Calculated properties

1. wurtzite AlN with Be on 12.5% of the cation sites and Sn on 12.5% of the cation sites, stress-free, one quasi-random Al36Be6Sn6N48 cell: r²SCAN+rVV10 (remark: this method missed its lab check) kt² 6.9 %
2. amorphous In-Ga-Zn oxide (In:Ga:Zn = 10:1:1), In atom (bonded to 5 O at 2.04 to 2.17 Å), defect-free, quenched sample 2: r2SCAN (remark: such values missed their lab check, which had only other elements; a learned potential made the glass) C_Q(¹¹⁵In) 159 MHz, quadrupole asymmetry parameter η 0.68
3. aqueous cleavage of the Si-O bond of Si(OSi(OH)3)(OH)2-OSi(OH)3 (a cluster model of SiO2) by water, 3 further explicit waters, in pure water, associative path: ωB97M-V/C-PCM//B3LYP-D4 (remark: this method missed its lab check; in ωB97M-V/SMD it lies below a neighboring minimum, so is no barrier from that side; a structure keeps a stray imaginary mode) relative Gibbs energy of TS3 (Si-O scission, 25 °C, separated reactants = 0) 66.0 kJ mol⁻¹
4. hexafluoroacetylacetone (enol) adsorbed on Si(111), with one H on each top Si atom, coverage 0.87 per nm², reacted: C5H3O2F6 (with H from the surface, on Si): RPBE-D3//r²SCAN+rVV10 (remark: not checked against measurements; other products may be lower) reactive adsorption energy relative to the gas-phase molecule (negative = exothermic) -1.22 eV
5. initially bare Ni(100), after adsorbing 4.2 N per nm², removal of one surface atom as Ni(g), 0.96 nm² cell: RPBE//r²SCAN+rVV10 (remark: not checked against measurements; an upper bound; its electronic state is in doubt) energy cost of removal at the easiest site found, with any ligands abstracted from the surface 5.02 eV
6. tetragonal perovskite BaTiO₃, boron atom occupying a barium lattice site (BBa): DD-RSH-CAM (remark: the perfect host is probably unstable at 0 K; this method missed its lab check on levels) ZPL position for hole capture by a center of charge 0 3.67 eV, lattice relaxation energy for hole capture by the 0 charge state 1.18 eV, mean phonon energy Eph for capture of a hole by the 0 charge state 83 meV, lower bound on the Huang–Rhys factor S for hole capture in charge state 0 14.1, classical hole capture barrier (q = 0) 1.32 eV, peak emission energy Eem for hole capture at charge 0 (if radiative) 2.49 eV
7. InGaZnO₄ in a low-density amorphous state at 4.75 g/cm³, Ga atom (neighbours O at 1.80, 1.85, 1.91 and 1.92 Å; nearest metal Zn at 2.81 Å; 4.33 Å from the defect) at an O vacancy (charge +1; the missing O was bonded to 3 In; nearest metals In at 2.0 Å, In at 2.3 Å, In at 2.4 Å, Ga at 3.3 Å and Ga at 3.7 Å): HSE06 on r²SCAN geometries (remark: a learned potential made the glass; this form is never the stable one in HSE06) local s spin magnetization inside the PAW sphere 0.005 electrons, p-electron spin moment of the atom within its PAW sphere 0.009 electrons, d component of the site-projected spin magnetisation (PAW sphere) 0.002 electrons
8. interstitial Cu in Si-rich a-SiN:H (13 at.% H), Fermi level at mid-gap: r2SCAN (remark: not checked against measurements; the glass is a bond-switching model) equilibrium charge state 1 e